DFT results

[CCSD(T)//ωB97X-D3(BJ)] SbH2 + I channel of gas-phase SbH2I dissociation (remark: not checked against measurements): bond dissociation energy at 0 K = 2.03 eV
[r2SCAN-D4//ωB97X-D3(BJ)] the gas-phase dissociation CH2FCHF2 → CH2FCHF + F, parent molecule: 1,1,2-trifluoroethane (remark: not checked against measurements): bond dissociation energy at 0 K = 4.88 eV
[B2GP-PLYP-D3(BJ)//ωB97X-D3(BJ)] gas-phase fragmentation of C2H2 into two identical CH units, parent molecule: acetylene (remark: not checked against measurements): bond dissociation energy at 0 K = 9.88 eV
[B2GP-PLYP-D3(BJ)//ωB97X-D3(BJ)] the gas-phase dissociation MoOBr → MoO + Br (remark: not checked against measurements): bond dissociation energy at 0 K = 4.21 eV
[B2GP-PLYP-D3(BJ)//ωB97X-D3(BJ)] TiF3(PH3) + F channel of gas-phase TiF4(PH3) dissociation (remark: not checked against measurements): bond dissociation energy at 0 K = 5.47 eV
[r2SCAN-D4//ωB97X-D3(BJ)] B(NH3) + H channel of gas-phase BH(NH3) dissociation (remark: not checked against measurements; a ground state's spin is unsure): bond dissociation energy at 0 K = 3.69 eV
[PBE0-D3(BJ)//ωB97X-D3(BJ)] the gas-phase dissociation SiHMe(OEt) → SiMe(OEt) + H (remark: not checked against measurements): bond dissociation energy at 0 K = 2.34 eV
[ωB97M-V//ωB97X-D3(BJ)] the gas-phase dissociation Co(SiH3) → Co + SiH3 (remark: not checked against measurements): bond dissociation energy at 0 K = 2.67 eV
[PBE0-D3(BJ)//ωB97X-D3(BJ)] gas-phase dissociation IrCp(PH3) → Ir(PH3) + Cp (remark: not checked against measurements): bond dissociation energy at 0 K = 3.27 eV
[CCSD(T)//ωB97X-D3(BJ)] the gas-phase dissociation SiH3(vinyl) → SiH2(vinyl) + H (remark: not checked against measurements): bond dissociation energy at 0 K = 3.84 eV
[ωB97M-V//ωB97X-D3(BJ)] the gas-phase dissociation GeMeBr2 → GeBr2 + CH3 (remark: not checked against measurements): bond dissociation energy at 0 K = 1.29 eV
[ωB97M-V//ωB97X-D3(BJ)] the gas-phase dissociation PH2(NHtBu) → PH(NHtBu) + H (remark: not checked against measurements): bond dissociation energy at 0 K = 3.19 eV